Simulation summary

- zincblende boron nitride, C replacing N next to C replacing N, charge +1, spin 1/2, about C2v symmetry, nucleus: B with 3 N at 1.56 to 1.57 Å and 1 C at 1.57 Å, 1.57 Å from the atom with the most spin, mean of 4 alike: DD-PBE0 on HSE06 geometries a_iso(¹¹B) -7.43 MHz, A_dip(¹¹B) (A∥ = A_iso + 2A_dip) 1.12 MHz, CQ(¹¹B) -1.03 MHz, net unpaired spin inside the atomic Voronoi polyhedron 0.003 electrons